With r2SCAN+rVV10, we obtain for rhombohedral ZrYLiON2 (R3m, No. 160) a magnetic moment of 0.0 μB per atom.
With r2SCAN+rVV10, we obtain for GeSb2Se7 (R-3m) (remark: the magnetic order is undecided) a magnetic moment of 0.0 μB per atom.
Calculations on MnAlO3 (Pnma) with r²SCAN yield a magnetic moment of 0.0 μB per atom.
Calculations on hexagonal Ru4CoMn3 (P63/mmc, No. 194) with r²SCAN yield a magnetic moment of 0.0 μB per atom.
With r²SCAN, we obtain for triclinic MoTaO (P-1, No. 2) a magnetic moment of 0.0 μB per atom.
With r2SCAN+rVV10, we obtain for tetragonal GaZn4AgCu4 (P4/m, No. 83) a magnetic moment of 0.0 μB per atom.
With r²SCAN, we obtain for TiMo2In (I4/mmm) (remark: the magnetic order is undecided) a magnetic moment of 0.1 μB per atom.
Calculations on Al6Ge (R-3m) with r²SCAN yield a magnetic moment of 0.0 μB per atom.
Calculations on rhombohedral tin(IV) pyrophosphate (R-3, No. 148) with r²SCAN yield a magnetic moment of 0.0 μB per atom.
Calculations on monoclinic VGa2CoTe6 (C2, No. 5) with r2SCAN+rVV10 (remark: the magnetic order is undecided) yield a magnetic moment of 0.0 μB per atom.
Calculations on orthorhombic Pt5Ti3 (Ibam, No. 72) with r²SCAN yield a magnetic moment of 0.0 μB per atom.
Calculations on tetragonal CoMnYSi2 (I-4m2, No. 119) with r²SCAN (remark: the magnetic order is undecided) yield a magnetic moment of 0.7 μB per atom.
Calculations on triclinic ScFe2SbS5 (P-1, No. 2) with r2SCAN+rVV10 yield a magnetic moment of 0.0 μB per atom.
Calculations on hexagonal Mo3Ni2O8 (P63mc, No. 186) with HSE06 yield a magnetic moment of 0.3 μB per atom.
With r2SCAN+rVV10, we obtain for tetragonal WTiO5 (I4/m, No. 87) a magnetic moment of 0.0 μB per atom.
With r2SCAN+rVV10, we obtain for BiGaO2(CO3) (P21/c) a magnetic moment of 0.0 μB per atom.
Calculations on tetragonal AlZnNbSi (P4/nmm, No. 129) with r²SCAN yield a magnetic moment of 0.0 μB per atom.
Calculations on MgB2O4 (P21/c) with r²SCAN yield a magnetic moment of 0.0 μB per atom.
With r²SCAN, we obtain for Y3B2 (Pmma) (remark: the magnetic order is undecided) a magnetic moment of 0.3 μB per atom.
Calculations on monoclinic WMn2O5 (P21/c, No. 14) with r2SCAN+U yield a magnetic moment of 0.0 μB per atom.
With r²SCAN, we obtain for triclinic Cu3W (P-1, No. 2) a magnetic moment of 0.0 μB per atom.
Calculations on hexagonal Al3Mn4Mo3Sc2C6 (P-62m, No. 189) with r²SCAN yield a magnetic moment of 0.0 μB per atom.
With r²SCAN, we obtain for hexagonal SnTa (P6/mmm, No. 191) a magnetic moment of 0.0 μB per atom.
With r²SCAN, we obtain for orthorhombic Mn2Mg3N4 (Cmcm, No. 63) a magnetic moment of 0.0 μB per atom.
With r2SCAN+rVV10, we obtain for monoclinic CoSi2Bi (P21/c, No. 14) a magnetic moment of 0.0 μB per atom.
Calculations on hexagonal iron(III) fluoride (P63/m, No. 176) with r2SCAN+U yield a magnetic moment of 0.4 μB per atom.
Calculations on trigonal Pb4Mn19As10 (P-3m1, No. 164) with r²SCAN yield a magnetic moment of 0.0 μB per atom.
Calculations on rhombohedral CsSbO3 (R-3, No. 148) with r²SCAN yield a magnetic moment of 0.0 μB per atom.
With r²SCAN, we obtain for tetragonal PdCs3O2 (P42/mnm, No. 136) (remark: the magnetic order is undecided) a magnetic moment of 0.2 μB per atom.
Calculations on LiBe2AlO4 (R-3m) with r²SCAN yield a magnetic moment of 0.0 μB per atom.
Calculations on monoclinic WV5O15 (Cm, No. 8) with SCAN (remark: the magnetic order is undecided) yield a magnetic moment of 0.0 μB per atom.
With r²SCAN, we obtain for FePdGa3 (P3m1) a magnetic moment of 0.0 μB per atom.